Simulation summary

An Au-on-Hf substitution in ordered Hf0.5Zr0.5O2 (space group Pc) (polar orthorhombic phase, Hf and Zr in alternate (001) planes, charge -2, spin 1/2, about C1 symmetry, nucleus: O with 1 Zr at 2.07 Å, 1 Hf at 2.08 Å and 1 Au at 2.09 Å, 2.09 Å from the atom with the most spin) was studied in HSE06, where its isotropic ¹⁷O HFCC equals -66.0 MHz, its ¹⁷O dipolar hyperfine coupling T (A∥ = a_iso + 2T) equals -17.1 MHz, its ¹⁷O quadrupole coupling constant equals -4.43 MHz, its quadrupolar asymmetry parameter η_Q equals 0.53, its net unpaired spin inside the atomic Voronoi polyhedron equals 0.103 electrons and its s-projected spin magnetization within the atom's PAW sphere equals 0.008 electrons.

Within ωB97M-V/SMD//B3LYP-D4, the aqueous Si(OSiH3)F2-OSiH3 + OH⁻ reaction (Si–O cleavage, SiO2 cluster model) (4 extra explicit H2O, [etchant] = 1 M, associative pathway) (remark: this method missed its lab check; the change with temperature is unreliable) is found to have a Gibbs free energy barrier at 80 °C (largest rise from the reactants or any preceding minimum) of 68.3 kJ/mol and a log10 of the Eyring rate constant per bond (s⁻¹) at 80 °C and 1 M etchant of 2.8.

Within HSE06, a pair made of a P-on-Si substitution and a F-on-O substitution in tetragonal O4SiZr (space group I4_1/amd) (charge +1, spin 1/2, about Cs symmetry, nucleus: O with 1 P at 1.54 Å and 2 Zr at 2.27 to 2.28 Å, 1.54 Å from the atom with the most spin) (remark: this charge is never the stable one) is found to have an isotropic ¹⁷O HFCC of -57.7 MHz, a ¹⁷O dipolar hyperfine coupling T (A∥ = a_iso + 2T) of -15.3 MHz, a ¹⁷O quadrupole coupling constant of -5.25 MHz, a quadrupolar asymmetry parameter η_Q of 0.49, a net unpaired spin inside the atomic Voronoi polyhedron of 0.085 electrons and a s-projected spin magnetization within the atom's PAW sphere of 0.007 electrons.

A surface O atom (bonded to 2 Zn, and to Si of the adsorbate; 0.2 Å above the adsorbate-free surface's top heavy atom) beside the adsorbed product of the step Si2Cl6 → SiCl3* + SiCl3* (SiCl3 = trichlorosilyl) on ZnO(10-10) (wurtzite, clean surface) (adsorbate coverage of 0.75 per nm²) was studied in r2SCAN ΔSCF on r2SCAN+rVV10 geometries (remark: its lab check passed, but had no case like this; the product may have lower forms), where its BE(O 1s) relative to E_vac of the surface prior to adsorption (single-line experimental calibration) equals 536.80 eV, its O 1s chemical shift referenced to the substrate's own O 1s line equals 1.33 eV, its initial-state O 1s chemical shift referenced to the substrate signal equals 0.64 eV and its relaxation contribution to the O 1s chemical shift with respect to the substrate peak equals 0.69 eV.

Within ωB97M-V/SMD//B3LYP-D4 with no outer waters, [Y(C6H6O7)(H2O)5]⁺ dissolved in water (square antiprismatic, singlet, ligand bound by 1 alcohol OH and 2 carboxyl O, protonated at carboxyl O and coordinated alcohol O; ligand, in any protonation state: citrate) is found to have a lowest Y–O(carboxyl) Wiberg bond index of 0.40, a largest yttrium–carboxyl oxygen Wiberg bond order of 0.42, an Y–ligand alcohol OH Wiberg bond index of 0.28, a smallest Wiberg bond order among the Y–OH2 bonds of 0.29 and a greatest Y–O_w Wiberg index among the water ligands of 0.32.

Within ωB97M-V/SMD//B3LYP-D4, the aqueous cleavage of the Si-C bond of Si(OH)2-CH2 in the ring Si(OH)2CH2(SiH2CH2) (a cluster model of SiC or SiCO) by HF (3 further explicit waters, etchant at 1 mol/L, associative path) (remark: this method missed its lab check) is found to have a ΔE_elec of the reactant complex vs. separated reactants of -30.9 kJ/mol, a ΔE_el(separated reactants → TS1, Si–F formation + H transfer) of 6.7 kJ/mol, an E_el(adduct intermediate) − E_el(separated reactants) of -8.3 kJ/mol, a ΔE‡_elec (separated reactants → TS2, Si–C bond rupture, 2 × H transfer) of 35.3 kJ/mol and a ΔE_elec of the product complex vs. separated reactants of -228.0 kJ/mol.

Within HSE06, Li at a substitutional site in cubic diamond (C) (overall spin moment 2 μB when the defect charge is +1, 3 μB when it is 0) (remark: the spin is unsure) is found to have a generalized coordinate change ΔQ, charge states +1/0 of 1.45 amu^½ Å and a maximum ionic displacement between the +1 and 0 charge states of 0.51 Å.

Within r2SCAN+rVV10, a T-phase (P42/nmc) Hf0.5Zr0.5O2 (101) film with 6 layers of metal ions and vacuum on both sides (indexed on a 3.6 × 3.6 × 5.2 Å cell, Hf and Zr in alternate planes, bare, doped with 1 Y for Hf and 1 interstitial H per 45 Å² cell, dopants in the outermost cation layer) (remark: this method missed its lab check; the doped film is only metastable with the dopants in the middle) is found to have an energy change on moving Y from the middle of the film to this layer (negative if favorable) of -2.261 eV per Y.

a slab model of the orthorhombic Pca21 HfO2 (101) surface (free-standing, 8 cation layers) (bulk P along [001], 1 surface oxygen per face per 36 Å² cell replaced, each by 2 fluorine atoms) was studied in one-shot HSE06 on r2SCAN+rVV10 orbitals and geometries (remark: not checked against measurements; includes the effect of the field from its faces' net charge; the bare film is only metastable; it may have no barrier to the lower form; only metastable), where its E(products) − E(reactants) per O replaced by 2 F when the clean slab reacts with HF and liberates H2O equals -3.244 eV.

Within PBE0-D3(BJ)/SMD//B3LYP-D4, the aqueous cleavage of the Si-Ge bond of Si(OH)2-Ge on an edge of a ten-atom cage cut from silicon and capped with H, as on a (100) face, with Si elsewhere (a cluster model of SiGe) by HF2⁻ (3 extra explicit H2O, [etchant] = 1 M, associative pathway) (remark: this method missed its lab check; ωB97M-V's barriers for Ge and SiGe are far above those from measured etch rates) is found to have a Gibbs free energy barrier at 25 °C (largest rise from the reactants or any preceding minimum) of 46.0 kJ/mol and a log10 of the Eyring rate constant per bond (s⁻¹) at 25 °C and 1 M etchant of 4.7.

the reaction Al(hfac)(CH3)2* → Al(hfac)(CH3)* + CH3* on Rh(100) (hfac: hexafluoroacetylacetonate) was studied in RPBE//rev-vdW-DF2, where its saddle-point energy with respect to the gaseous reactant equals 0.21 eV.

Within LAK on r2SCAN geometries, a Ga atom (neighbours O at 1.79, 1.79 and 1.83 Å; nearest metal Ga at 2.73 Å; 1.98 Å from the defect) at an O vacancy with one H 2.2 Å away (charge 0; as H on metal; the missing O was bonded to 2 Ga and 1 Zn; the metals nearest to the vacant site are Ga at 1.8 Å, Ga at 2.0 Å, Zn at 2.4 Å, Ga at 3.1 Å and Ga at 3.1 Å) in amorphous gallium-zinc oxide (5:1 Ga:Zn) (remark: a learned potential made the glass; this form is never the stable one in HSE06) is found to have a s-projected atomic spin population (PAW sphere) of 0.028 electrons, an α minus β p-electron population in the atom's PAW sphere of 0.076 electrons and a d-projected spin population within the atomic PAW sphere of 0.020 electrons.